{"compound": "diamond cubic Si", "space_group": "Fd-3m", "system": "B on Si's site next to interstitial Fe, charge +1, spin 2, about Cs symmetry, nucleus: Si with 4 Si at 2.36 to 2.40 Å and 1 Fe at 2.87 Å, 2.87 Å from the atom with the most spin, mean of 2 alike", "method": "r²SCAN on HSE06 geometries", "spin-up minus spin-down electron count in the atom's Voronoi cell [electrons]": -0.001}
{"compound": "4H-SiC", "space_group": "P63mc", "system": "P on Si's site next to a vacancy of C, 4H polytype, charge +2, spin 1/2, on the quasi-cubic site of C and the quasi-cubic site of Si, about C3v symmetry, nucleus: C with 4 Si at 1.87 to 1.89 Å, 4.34 Å from the atom with the most spin, mean of 6 alike", "method": "r²SCAN on HSE06 geometries", "spin-up minus spin-down electron count in the atom's Voronoi cell [electrons]": 0.006}